Computed values

- IrCo11 in P-6m2: hybrid DFT (HSE06) (remark: doubtful: it includes the strain energy of another functional's geometry) formation energy 0.01 eV/atom
- (100)-oriented CsCo2S2 surface in I4/mmm, 5.6 Å thick layer: PBEsol+DMFT largest lasting moment of a d shell in the paramagnet 0.624 μB, largest instantaneous moment of a d shell 1.525 μB, mass enhancement of the quasiparticles 1.888
- BaAg3In4 in P4/mmm, neutral Ag vacancy defect (VAg) (5-fold site), supercell of 32 atoms: hybrid DFT (HSE06) density of states within about 0.4 eV of the Fermi level 0.377 states/eV per atom
- Y5Ir2, (001)-oriented film, thickness ~7 Å, Co replacing the outermost Ir atoms: hybrid DFT (HSE06) calculated band gap 0.00 eV
- ScTi2InC in P4/mmm, neutral C interstitial (C_i), supercell of 30 atoms: DFT (LDA) density of states within about 0.4 eV of the Fermi level 0.611 states/eV per atom
- CaPS3 in R-3, two-dimensional structure, layer count 3: rVV10 cleavage energy 0.30 J/m2
- CaCuBi in Pnma: DFT-PBEsol lattice constant a 7.602 Å, lattice constant b 4.616 Å, lattice constant c 7.874 Å, density 7.514 g/cm³, mean distance to the nearest neighbour 2.836 Å, shortest distance between two atoms 2.700 Å
- Ca3RhSn3 in C2/m: PET-OMat-S (machine-learned potential) shear modulus (Hill average) 19.48 GPa, Young's modulus (Hill average) 51.36 GPa, Poisson's ratio (Hill average) 0.318, longitudinal speed of sound in a polycrystal 3.812 km/s, transverse speed of sound in a polycrystal 1.968 km/s, elastic Debye temperature 217.8 K
- NaBe4As3 in P4/mmm, neutral As vacancy (4-fold site), 64-atom cell: hybrid DFT (HSE06) calculated widest gap near the Fermi level 0.809 eV, calculated gap between filled and empty levels 0.000 eV
- Cs8AgAu3Bi4 in C2/m: DFT-PBEsol mean electron effective mass 0.21 m_e
- Sc5Fe in C2/m, (100) surface, 15.3 Å film: r2SCAN+rVV10 work function 3.18 eV
- V3SbRh12 in Im-3m: DFT (r2SCAN) density 11.27 g/cm³, mean distance to the nearest neighbour 2.649 Å, lattice constant a 7.633 Å, mean distance from V to its 12 nearest neighbours 2.680 Å, mean distance from Sb to its 12 nearest neighbours 2.755 Å
- Pb3Cd3S5Se in P1, neutral Pb on the S site (PbS) (site 3 of 5), vs. pure elements, 24 atoms/cell: DFT (r2SCAN) formation energy 3.54 eV
- Ti5WMn4 in P4/mmm, neutral Mn on the W site (MnW), supercell of 40 atoms: DFT-PBEsol (remark: doubtful: the cells may be in different spin or electronic states, so their differences needn't come from the stated change) density of states within about 0.4 eV of the Fermi level 1.187 states/eV per atom, net spin moment of the cell 4.108 μB
- (010)-oriented CdHg4SeTe4 surface in Imm2, 9.1 Å thick layer: DFT-PBEsol ionization energy 5.00 eV
- AuGaBrI3 in P1, two-dimensional structure, layer count 2: DFT (LDA) calculated smallest direct gap 1.783 eV
- YTlSSe in P63mc, P substituting for Se, 1 in 8: MS1 (remark: doubtful: it includes the strain energy of another functional's geometry) substitution energy 2.51 eV
- Pt7Sb in Fm-3m, neutral Pt vacancy defect (VPt) (next to 12 Pt), supercell of 32 atoms: DFT (r2SCAN) mean outward shift of the defect site's first shell of neighbours -0.052 Å, largest shift of a host atom 0.052 Å
- Y8Si3Te3Se in R-3m, neutral Y vacancy (6-fold site), 30-atom cell: r2SCAN+D3(BJ)-ATM density of states within about 0.4 eV of the Fermi level 0.407 states/eV per atom
- YAuAgIn in F-43m: PET-OMAD-S (machine-learned potential) volume 20.3 Å³/atom
- ScAu8Ag2, (100)-oriented film, ca. 14 Å thick, in the ordered crystal's own setting, outermost Ag sites occupied by Cu: hybrid DFT (HSE06) work function 4.50 eV
- (110)-oriented YHf4Co5 surface in P4/mmm, 8.9 Å thick layer: DFT-PBEsol work function 3.85 eV
- Ca3MgO8 in R-3: DFT (r2SCAN) (remark: doubtful) mean electron effective mass 2.99 m_e
- (010)-oriented SrPd2Al surface in Pmmn, 3.4 Å thick layer: DFT (LDA) surface energy 1.61 J/m2